Simulation summary

r²SCAN-D4/SMD//B3LYP-D4 gives the aqueous cleavage of the Si-O bond of Si(OH)3-OAs(OH)2 (a cluster model of arsenic-doped oxide) by water (associative route in pure H₂O, 3 explicit waters in addition to the reactants) (remark: this method missed its lab check) a maximum Gibbs energy rise from the reactants or any minimum to a later transition state at 25 °C of 68.2 kJ mol⁻¹ and a lg(k/s⁻¹) per bond from Eyring theory in pure H2O at 25 °C of 0.8. ωB97M-V/SMD//B3LYP-D4 gives the aqueous reaction in which water, with the aid of HF, breaks the Si-Br bond on post-halogen-etch silicon (modeled as the cluster Si(SiH3)3-Br) (explicit solvation by 3 further H2O, 1 mol dm⁻³ etchant, direct mechanism involving no adduct, as an alternative to the lowest route found) (remark: this method missed its lab check) a maximum Gibbs energy rise from the reactants or any minimum to a later transition state at 25 °C of 56.4 kJ mol⁻¹. ωB97M-V/SMD//B3LYP-D4 predicts that Si–Si bond oxidation by H2O2 in the presence of HF in water (Si(SiH3)(OH)2-SiH3 cluster model of Si) (3 further explicit waters, etchant at 1 mol/L, its parts already together, an alternative to the lowest path found, multistep oxidation) (remark: this method missed its lab check) has a maximum Gibbs energy rise from the reactants or any minimum to a later transition state at 25 °C of 90.0 kJ mol⁻¹. ωB97M-V/SMD//B3LYP-D4 gives attack by HF2⁻(aq) on the SiON model cluster Si(NH2)(OH)2-OSiH3 with rupture of the Si–O bond (plus 3 explicit H2O, etchant conc. 1 M, proceeding associatively on a path other than the lowest found) (remark: this method missed its lab check) a maximum Gibbs energy rise from the reactants or any minimum to a later transition state at 25 °C of 72.8 kJ mol⁻¹. ωB97M-V/C-PCM//B3LYP-D4 predicts that the aqueous cleavage of the P-O bond of PH(O)(OCH2CH3)-OCH2CH3 by acid hydrolysis with H3O⁺ (3 further explicit waters, etchant at 1 mol/L, an alternative to the lowest path found, direct path with no adduct) (remark: this method missed its lab check; a structure keeps a stray imaginary mode; probably too high, as the hydronium must stay beside the bond) has a maximum Gibbs energy rise from the reactants or any minimum to a later transition state at 25 °C of 129.7 kJ mol⁻¹. PBE0-D3(BJ)/SMD//B3LYP-D4 gives Si–N bond scission by aqueous HF/HCl in the SiN_x model cluster Si(NHSiH3)2F-NHSiH3 (reactants plus 3 explicit H2O, preformed etchant complex conc. 1 M, associative mechanism, alt. to lowest path found) (remark: this method missed its lab check; ωB97M-V's Si-N barriers are far below those from measured etch rates) a maximum Gibbs energy rise from the reactants or any minimum to a later transition state at 25 °C of 42.6 kJ mol⁻¹. ωB97M-V/C-PCM//B3LYP-D4 gives the aqueous cleavage of the Si-N bond of Si(NH2)3-N(SiH3)2 (a cluster model of silicon nitride) by water (helped by NH4⁺) (3 further explicit waters, etchant at 1 mol/L, an alternative to the lowest path found, associative path) (remark: this method missed its lab check; ωB97M-V's Si-N barriers are far below those from measured etch rates) a maximum Gibbs energy rise from the reactants or any minimum to a later transition state at 25 °C of 97.8 kJ mol⁻¹. ωB97M-V/SMD//B3LYP-D4 predicts that the aqueous cleavage of the Si-Cl bond of Si(SiH3)3-Cl (a cluster model of silicon after a halogen's etch) by water (helped by NH3) (3 further explicit waters, etchant at 1 mol/L, associative path) (remark: this method missed its lab check; rough, as its top isn't a saddle) has a maximum Gibbs energy rise from the reactants or any minimum to a later transition state at 25 °C of 29.4 kJ mol⁻¹, a log10 of the reaction rate per bond in 1/s from the Eyring equation at 25 °C with 1 M etchant of 7.6 and a log10 k_Eyring (second order, per bond, k in L mol⁻¹ s⁻¹, dilute limit, 25 °C) of 7.6. ωB97M-V/SMD//B3LYP-D4 predicts that hydrolysis of the Si–Ge bond in the SiGe cluster model SiH3-GeH3 by H2O in aqueous solution (in neat water with 3 additional explicit waters, direct route without adduct formation) (remark: this method missed its lab check; ωB97M-V's barriers for Ge and SiGe are far above those from measured etch rates) has a maximum Gibbs energy rise from the reactants or any minimum to a later transition state at 25 °C of 107.8 kJ mol⁻¹ and a lg(k/s⁻¹) per bond from Eyring theory in pure H2O at 25 °C of -6.1. PBE0-D3(BJ)/SMD//B3LYP-D4 gives the aqueous cleavage of the Si-O bond of Si(OH)2-O in the ring Si(OH)2O(Si(OH)2O) (a cluster model of strained SiO2) by HF with H3O⁺ (3 further explicit waters, etchant at 1 mol/L, its parts already together, an alternative to the lowest path found, associative path) (remark: this method missed its lab check) a maximum Gibbs energy rise from the reactants or any minimum to a later transition state at 25 °C of 35.1 kJ mol⁻¹. ωB97M-V/C-PCM//B3LYP-D4 predicts that the oxidation of the Si–H bond in the SiGe cluster model Si(GeH3)(SiH3)2–H by H2O2 in aqueous solution (oxidation in a single elementary step, 1 molar etchant, 3 more waters included explicitly) (remark: this method missed its lab check; B3LYP-D4 and ωB97M-V disagree, so the saddle may be misplaced; probably too high, as this functional overestimates saddles with a long O-O bond) has a maximum Gibbs energy rise from the reactants or any minimum to a later transition state at 25 °C of 189.0 kJ mol⁻¹ and a log10 of the reaction rate per bond in 1/s from the Eyring equation at 25 °C with 1 M etchant of -20.3. r²SCAN-D4/SMD//B3LYP-D4 gives the aqueous cleavage of the Si-O bond of Si(OH)-O at a corner of the prism Si6O9, on the edge between its two triangles, whose other corners bear H (a cluster model of SiO2) by acid hydrolysis with H3O⁺ (associative pathway, 3 additional explicit waters, etchant concentration 1 mol/L) (remark: this method missed its lab check; probably too high, as the hydronium must stay beside the bond) a maximum Gibbs energy rise from the reactants or any minimum to a later transition state at 25 °C of 97.6 kJ mol⁻¹ and a log10 of the reaction rate per bond in 1/s from the Eyring equation at 25 °C with 1 M etchant of -4.3. ωB97M-V/C-PCM//B3LYP-D4 gives the aqueous cleavage of the Si-N bond of Si(OSiH3)2(NH2)-NHSiH3 (a cluster model of silicon oxynitride) by water (helped by H3PO4) (3 further explicit waters, etchant at 1 mol/L, associative path) (remark: this method missed its lab check; probably overstates the barrier, as another protonated group would leave first; ωB97M-V's Si-N barriers are far below those from measured etch rates) a maximum Gibbs energy rise from the reactants or any minimum to a later transition state at 25 °C of 52.7 kJ mol⁻¹ and a log10 of the reaction rate per bond in 1/s from the Eyring equation at 25 °C with 1 M etchant of 3.6. ωB97M-V/C-PCM//B3LYP-D4 predicts that the aqueous cleavage of the Si-N bond of Si(NHSiH3)2F-NHSiH3 (a cluster model of silicon nitride) by acid hydrolysis with H3O⁺ (3 further explicit waters, etchant at 1 mol/L, an alternative to the lowest path found, associative path) (remark: this method missed its lab check; ωB97M-V's Si-N barriers are far below those from measured etch rates) has a maximum Gibbs energy rise from the reactants or any minimum to a later transition state at 25 °C of 45.4 kJ mol⁻¹. LC-ωPBE-D3(BJ)/SMD//B3LYP-D4 predicts that the aqueous cleavage of the Si-N bond of Si(NHSiH3)(OH)2-NHSiH3 (a cluster model of silicon nitride) by HF2⁻ (3 further explicit waters, etchant at 1 mol/L, an alternative to the lowest path found, associative path) (remark: this method missed its lab check; ωB97M-V's Si-N barriers are far below those from measured etch rates) has a maximum Gibbs energy rise from the reactants or any minimum to a later transition state at 25 °C of 59.7 kJ mol⁻¹. r²SCAN-D4/SMD//B3LYP-D4 predicts that the cleavage of the Si–Si bond in the Si cluster model Si(SiH3)F2-SiH3 by HF in water (associative pathway, 6 additional explicit waters, etchant concentration 1 mol/L) (remark: this method missed its lab check; B3LYP-D4 and ωB97M-V disagree, so the saddle may be misplaced) has a maximum Gibbs energy rise from the reactants or any minimum to a later transition state at 25 °C of 75.5 kJ mol⁻¹ and a log10 of the reaction rate per bond in 1/s from the Eyring equation at 25 °C with 1 M etchant of -0.4. LC-ωPBE-D3(BJ)/SMD//B3LYP-D4 predicts that the aqueous cleavage of the Si-Ge bond of Si(OSiH3)2(GeH3)-GeH3 (a cluster model of SiGe under its native oxide) by F⁻ (associative pathway, 3 additional explicit waters, etchant concentration 1 mol/L) (remark: this method missed its lab check; rough, as its top isn't a saddle; ωB97M-V's barriers for Ge and SiGe are far above those from measured etch rates) has a maximum Gibbs energy rise from the reactants or any minimum to a later transition state at 25 °C of 66.6 kJ mol⁻¹ and a log10 of the reaction rate per bond in 1/s from the Eyring equation at 25 °C with 1 M etchant of 1.1. LC-ωPBE-D3(BJ)/SMD//B3LYP-D4 predicts that aqueous-phase scission of the indium–oxygen bond in In(OH)F(H2O)-OIn(OH)2(H2O) (a molecular model for In2O3) by H3PO4 (3 addl. explicit H2O, 1 M etchant, alt. path (not lowest found), ligand association at the metal first) (remark: this method missed its lab check; the metal has fewer neighbors than in many solids, so may react far more easily than its film; the metal may hold too few waters; ωB97M-V's barriers on metals are below measured ones; forms with a further bridge, which can be much lower, were left out) has a maximum Gibbs energy rise from the reactants or any minimum to a later transition state at 25 °C of 51.4 kJ mol⁻¹. r²SCAN-D4/SMD//B3LYP-D4 gives the aqueous cleavage of the Si-Ge bond of Si(GeH3)2(OH)-GeH3 (a cluster model of SiGe) by water (3 further explicit waters, in pure water, associative path) (remark: this method missed its lab check; a lower path may exist; ωB97M-V's barriers for Ge and SiGe are far above those from measured etch rates) a maximum Gibbs energy rise from the reactants or any minimum to a later transition state at 25 °C of 81.5 kJ mol⁻¹ and a lg(k/s⁻¹) per bond from Eyring theory in pure H2O at 25 °C of -1.5. ωB97M-V/SMD//B3LYP-D4 gives the aqueous cleavage of the Ge-Si bond of GeH3-SiH3 (a cluster model of SiGe) by OH⁻ (3 further explicit waters, etchant at 1 mol/L, direct path with no adduct) (remark: this method missed its lab check; ωB97M-V's barriers for Ge and SiGe are far above those from measured etch rates) a maximum Gibbs energy rise from the reactants or any minimum to a later transition state at 25 °C of 112.9 kJ mol⁻¹, a log10 of the reaction rate per bond in 1/s from the Eyring equation at 25 °C with 1 M etchant of -7.0 and a log10 k_Eyring (second order, per bond, k in L mol⁻¹ s⁻¹, dilute limit, 25 °C) of -7.0. DLPNO-CCSD(T)/CBS//B3LYP-D4 plus ωB97M-V/SMD solvation predicts that the aqueous Si(OH)F2-CH2SiH3 + OH⁻ reaction (Si-C bond broken, SiC or SiCO cluster model) (associative pathway, 3 additional explicit waters, etchant concentration 1 mol/L) (remark: this method missed its lab check) has a maximum Gibbs energy rise from the reactants or any minimum to a later transition state at 25 °C of 128.3 kJ mol⁻¹ and a log10 of the reaction rate per bond in 1/s from the Eyring equation at 25 °C with 1 M etchant of -9.7. ωB97M-V/SMD//B3LYP-D4 predicts that aqueous-phase H3PO4 attack on a GeH(GeH3)2–H cluster representing germanium with cleavage of the Ge–H bond (direct mechanism with no adduct intermediate, 3 additional explicit waters, etchant concentration 1 mol/L) (remark: this method missed its lab check; ωB97M-V's barriers for Ge and SiGe are far above those from measured etch rates) has a maximum Gibbs energy rise from the reactants or any minimum to a later transition state at 25 °C of 150.6 kJ mol⁻¹, a log10 of the reaction rate per bond in 1/s from the Eyring equation at 25 °C with 1 M etchant of -13.6 and a log10 k_Eyring (second order, per bond, k in L mol⁻¹ s⁻¹, dilute limit, 25 °C) of -13.6. ωB97M-V/SMD//B3LYP-D4 predicts that Ge-Si bond oxidation in an aqueous medium with Cl2 as the oxidizing agent (SiGe represented by a GeH2(SiH3)-SiH3 cluster) (oxidation in a single elementary step, 1 molar etchant, 3 more waters included explicitly) (remark: this method missed its lab check; ωB97M-V's barriers for Ge and SiGe are far above those from measured etch rates) has a maximum Gibbs energy rise from the reactants or any minimum to a later transition state at 25 °C of 103.7 kJ mol⁻¹, a log10 of the reaction rate per bond in 1/s from the Eyring equation at 25 °C with 1 M etchant of -5.4 and a log10 k_Eyring (second order, per bond, k in L mol⁻¹ s⁻¹, dilute limit, 25 °C) of -5.4. ωB97M-V/SMD//B3LYP-D4 gives the aqueous cleavage of the Si-N bond of Si(NH2)F2-NHSiH3 (a cluster model of silicon nitride) by water (helped by H3PO4) (3 further explicit waters, etchant at 1 mol/L, an alternative to the lowest path found, associative path) (remark: this method missed its lab check; ωB97M-V's Si-N barriers are far below those from measured etch rates) a maximum Gibbs energy rise from the reactants or any minimum to a later transition state at 25 °C of 48.6 kJ mol⁻¹.